{"formula": "thermal ALD of Ru on Ru(0001) using RuO4 and CO", "case": "doses: 10 Pa for 2 s then 100 Pa for 10 s, with 5 s purges", "xc": "a mean-field microkinetic model on r2SCAN+rVV10//rev-vdW-DF2 (worse than guessing on published processes)", "remark": "this model missed its lab check; near this end, the cycles swing, perhaps falsely, and their mean is taken", "lower limit of the ALD temperature window (scanned from 50 to 400 °C) [°C]": 50}
{"formula": "Ir(C2H4)2Cp/H2O thermal ALD process for Ir on Ir(211)", "case": "doses: 10 Pa for 2 s then 100 Pa for 10 s, with 5 s purges", "xc": "a mean-field microkinetic model on RPBE//rev-vdW-DF2 (worse than guessing on published processes)", "remark": "this model missed its lab check; every site acts as a step edge in the model; the precursor already loosens a ligand as it lands; the model has no sink for the precursor's carbon, so any that stays limits growth", "lower limit of the ALD temperature window (scanned from 50 to 400 °C) [°C]": 275}
{"formula": "thermal ALD of Rh on Rh(111) from Rh(hfac)(CO)2, then O2, then H2", "case": "doses: 10 Pa for 2 s then 100 Pa for 10 s then 100 Pa for 10 s, with 5 s purges, hfac: hexafluoroacetylacetonate", "xc": "a mean-field microkinetic model on RPBE//rev-vdW-DF2 (worse than guessing on published processes)", "remark": "this model missed its lab check; depends on steps whose barriers are unknown; the model has no sink for the precursor's carbon, so any that stays limits growth", "lower limit of the ALD temperature window (scanned from 50 to 400 °C) [°C]": 200}